{"formula": "tetragonal Ba₅Mg", "sg": "P4/mmm", "case": "(110) slab, 6.1 Å thick film", "xc": "DFT (PBEsol)", "surface formation energy [J/m²]": 0.36}
{"formula": "orthorhombic ZrNb₂VN₄", "sg": "Imm2", "case": "(100) slab, 7.4 Å thick film", "xc": "DFT (r2SCAN)", "surface formation energy [J/m²]": 2.65}
{"formula": "cubic TiCrIrZn", "sg": "F-43m", "case": "(110) slab, 6.4 Å thick film", "xc": "MACE-MPA-0 (machine-learned potential)", "surface formation energy [J/m²]": 1.90}
{"formula": "tetragonal TaCo₂Ni", "sg": "I-4m2", "case": "(100) slab, 7.2 Å thick film", "xc": "EAM (force field)", "surface formation energy [J/m²]": 2.18}
{"formula": "hcp Ba", "sg": "P63/mmc", "case": "(0001) surface, 3.6 Å film", "xc": "DFT (r2SCAN)", "surface formation energy [J/m²]": 0.36}
{"formula": "cubic PuRh₃", "sg": "Pm-3m", "case": "(111) slab, 9.1 Å thick film", "xc": "DFT (PBEsol)", "surface formation energy [J/m²]": 2.11}
{"formula": "hexagonal LaH₃O₃", "sg": "P6₃/m", "case": "(0001) slab, 3.8 Å thick film", "xc": "BLYP", "remark": "doubtful: it includes the strain energy of another functional's geometry", "surface formation energy [J/m²]": 0.32}
{"formula": "KSnBr3", "sg": "Cmcm", "case": "(100) surface, 4.3 Å film", "xc": "DFT (PBEsol)", "surface formation energy [J/m²]": 0.12}
{"formula": "pyrite-type GeN₂", "case": "(001) slab, 9.4 Å thick film", "xc": "MACE-MPA-0+D3(BJ) (machine-learned potential)", "surface formation energy [J/m²]": 1.30}
{"formula": "monoclinic Sc₄Te₄Se", "sg": "C2/m", "case": "(110) slab, 7.5 Å thick film", "xc": "SG4", "remark": "doubtful: it includes the strain energy of another functional's geometry", "surface formation energy [J/m²]": 0.98}
{"formula": "monoclinic In₃Ga₂As₄Sb", "sg": "Cm", "case": "(010) slab, 4.2 Å thick film", "xc": "r²SCAN+SOC", "remark": "doubtful: it includes the strain energy of another functional's geometry", "surface formation energy [J/m²]": 0.46}
{"formula": "tetragonal Cs₂GeF₂Cl₄", "sg": "I4/mmm", "case": "(100) slab, 3.5 Å thick film", "xc": "hybrid DFT (HSE06)", "surface formation energy [J/m²]": 0.13}
{"formula": "TiSn2", "sg": "Fddd", "case": "(010) surface, 9.7 Å film", "xc": "hybrid DFT (HSE06)", "remark": "doubtful: it includes the strain energy of another functional's geometry", "surface formation energy [J/m²]": 0.99}
{"formula": "PdAuIn", "sg": "R-3m", "case": "(11-20) surface, 4.4 Å film", "xc": "MS-B86bl", "remark": "doubtful: it includes the strain energy of another functional's geometry", "surface formation energy [J/m²]": 0.72}
{"formula": "Mn4CuO8", "sg": "C2/m", "case": "(100) surface, 7.6 Å film", "xc": "DFT (r2SCAN)", "remark": "doubtful: it includes the strain energy of another functional's geometry", "surface formation energy [J/m²]": 0.94}
{"formula": "ZrNi2Si2", "sg": "P4/nmm", "case": "(100) surface, 7.6 Å film", "xc": "WC", "remark": "doubtful: it includes the strain energy of another functional's geometry", "surface formation energy [J/m²]": 2.13}
{"formula": "hexagonal HfNb₂WN₄", "sg": "P-6m2", "case": "(11-20) slab, 7.4 Å thick film", "xc": "PET-OMat-S (machine-learned potential)", "surface formation energy [J/m²]": 1.80}
{"formula": "trigonal TlCdAsBr₆", "sg": "P312", "case": "(11-20) slab, 6.9 Å thick film", "xc": "SevenNet-l3i5 (machine-learned potential)", "surface formation energy [J/m²]": 0.03}
{"formula": "InAl3P2As2", "sg": "R3m", "case": "(11-20) surface, 10.0 Å film", "xc": "rev-vdW-DF2", "remark": "doubtful: it includes the strain energy of another functional's geometry", "surface formation energy [J/m²]": 0.87}
{"formula": "monoclinic NiAu₅", "sg": "C2/m", "case": "(100) slab, 13.1 Å thick film", "xc": "EAM (force field)", "surface formation energy [J/m²]": 1.13}
{"formula": "MgCd2SSe2", "sg": "P3m1", "case": "(11-20) surface, 9.7 Å film", "xc": "hybrid DFT (HSE06)", "remark": "doubtful: it includes the strain energy of another functional's geometry", "surface formation energy [J/m²]": 0.65}
{"formula": "tetragonal Zr₄AuAs", "sg": "P4/mcc", "case": "(101) slab, 8.4 Å thick film", "xc": "SevenNet-0 (machine-learned potential)", "surface formation energy [J/m²]": 1.29}
{"formula": "tetragonal CrNi₂", "sg": "I4/mmm", "case": "(001) slab, 5.3 Å thick film", "xc": "HISS", "remark": "doubtful: it includes the strain energy of another functional's geometry", "surface formation energy [J/m²]": 2.07}
{"formula": "cubic Ba₂AuP", "sg": "Fm-3m", "case": "(110) slab, 11.0 Å thick film", "xc": "r²SCAN+D3(BJ)-ATM+SOC", "surface formation energy [J/m²]": 0.65}
{"formula": "BaCuAlSi2", "sg": "I-4m2", "case": "(100) surface, 6.5 Å film", "xc": "PET-MAD-S 1.6 (machine-learned potential)", "surface formation energy [J/m²]": 0.93}
{"formula": "monoclinic Co₂Pd₃Ni₄", "sg": "C2/m", "case": "(001) slab, 11.0 Å thick film", "xc": "r²SCAN+rVV10", "remark": "doubtful: it includes the strain energy of another functional's geometry", "surface formation energy [J/m²]": 2.36}
{"formula": "monoclinic InAuNiSn", "sg": "C2/m", "case": "(010) slab, 4.1 Å thick film", "xc": "r²SCAN+rVV10", "surface formation energy [J/m²]": 1.15}
{"formula": "CrIrCo2", "sg": "Cmcm", "case": "(001) surface, 6.0 Å film", "xc": "DFT (r2SCAN)", "remark": "doubtful: it includes the strain energy of another functional's geometry", "surface formation energy [J/m²]": 2.77}
{"formula": "MgCuAs", "sg": "P3m1", "case": "(11-20) surface, 8.2 Å film", "xc": "hybrid DFT (HSE06)", "remark": "doubtful: it includes the strain energy of another functional's geometry", "surface formation energy [J/m²]": 0.79}
{"formula": "rhombohedral Au₃In₃Sn", "sg": "R-3", "case": "(10-11) slab, 13.1 Å thick film", "xc": "hybrid DFT (HSE06)", "remark": "doubtful: it includes the strain energy of another functional's geometry", "surface formation energy [J/m²]": 0.45}
{"formula": "trigonal Zr₃RuRh₂", "sg": "P-3m1", "case": "(10-10) slab, 15.9 Å thick film", "xc": "PET-OMAD-S (machine-learned potential)", "surface formation energy [J/m²]": 1.72}
{"formula": "tetragonal Sr₂CuGe₂O₇", "sg": "P-42₁m", "case": "(100) slab, 12.4 Å thick film", "xc": "DFT (PBEsol)", "surface formation energy [J/m²]": 0.89}